Computed values

Sr4RhPd (C2/c); r2SCAN; g(EF) 0.54 per eV per atom
CaAuInAl (C2/m); r2SCAN; g(EF) 0.30 per eV per atom
Sc5Sb2As2 (Cmce); r2SCAN; g(EF) 0.58 per eV per atom
lithium yttrium platinum germanide LiYPt2Ge2 (P-3m1); r2SCAN; g(EF) 0.47 per eV per atom
B3Ba4N6Sr (Im-3m); r2SCAN; g(EF) 0.67 per eV per atom
Pd3Zn2Al2 intermetallic (R-3m); r2SCAN; g(EF) 0.24 per eV per atom
Zr2MnAl3 (P63/mmc); r2SCAN; g(EF) 0.47 per eV per atom
lanthanum cobalt nickel phosphide La2Co3NiP4 (P-4m2); r2SCAN; g(EF) 0.40 per eV per atom
Zr2Ni3AuAl2 intermetallic (P3m1); r2SCAN; g(EF) 0.28 per eV per atom
cobalt platinum antimonide CoPtSb6 (C2/m); r²SCAN+rVV10; g(EF) 0.41 per eV per atom
lanthanum titanium selenide LaTi4Se8 (R-3m); r2SCAN; g(EF) 0.53 per eV per atom
Zr3Zn11 intermetallic (Immm); r2SCAN; g(EF) 0.47 per eV per atom
YMgFe4 (F-43m); r2SCAN; g(EF) 0.57 per eV per atom
titanium carbide Ti6C5 (C2/m); r2SCAN; g(EF) 0.27 per eV per atom
La6MgCu2 (Immm); r2SCAN; g(EF) 1.07 per eV per atom
Ag2ZnGa8 intermetallic (C2/m); r2SCAN; g(EF) 0.30 per eV per atom
body-centered cubic K; r2SCAN; g(EF) 0.72 per eV per atom
Ti3Ir (Immm); r2SCAN; g(EF) 0.85 per eV per atom
La3Cu2Ag (P4/mmm); r2SCAN; g(EF) 0.74 per eV per atom
Mg2ZrZn4 (Immm); r2SCAN; g(EF) 0.43 per eV per atom
Sr3Ag3Al8 intermetallic (Immm); r2SCAN; g(EF) 0.33 per eV per atom
barium titanium phosphide Ba3TiP3 (Cmce); r²SCAN+rVV10; g(EF) 0.49 per eV per atom
CaIn6Ga2 intermetallic (C2/m); r2SCAN; g(EF) 0.37 per eV per atom
Ti3MnCu2Al3 intermetallic (P-62m); r2SCAN; g(EF) 0.64 per eV per atom
CaInGaSn (Pmmm); r2SCAN; g(EF) 0.40 per eV per atom
chromium manganese iron nitride Cr2MnFeN (P4/mmm); r2SCAN; g(EF) 0.48 per eV per atom
WMnPd6 intermetallic (P4/mmm); r2SCAN; g(EF) 0.30 per eV per atom
La3Sn2 intermetallic (P4/mbm); r2SCAN; g(EF) 0.45 per eV per atom
YMg2Au8 intermetallic (C2/m); r2SCAN; g(EF) 0.26 per eV per atom
lanthanum platinum germanide La2Pt2Ge (Immm); r2SCAN; g(EF) 0.29 per eV per atom
AgAu4Al intermetallic (Cmmm); r2SCAN; g(EF) 0.30 per eV per atom
MgRh2Ir intermetallic (Cmmm); r2SCAN; g(EF) 0.77 per eV per atom